Calculated properties

crystal & space group & system & functional & result \\
\hline
indium gold aluminum germanide In$_{3}$AuAl$_{3}$Ge$_{2}$ & P$\bar{6}$2m, No. 189 & (10$\bar{1}$0) in-plane biaxial strain of +1.2% & hybrid DFT (HSE06) & volume 20.4 A^3/atom \\
Cu$_{3}$Pd$_{3}$In$_{2}$SnSb & Pm, No. 6 & (001) in-plane biaxial strain of +1% & DFT-PBEsol & volume 17.8 A^3/atom \\
intermetallic Y$_{4}$AuHg & P4/mmm, No. 123 & - & DFT-PBEsol & lowest q = 0 optical phonon frequency ν$_{opt}$ (minus sign if imaginary) 44.52 cm-1 \\
Al5N2P2Sb & R3m & - & SevenNet-0 (machine-learned potential) & B$_{0}$ 77 GPa \\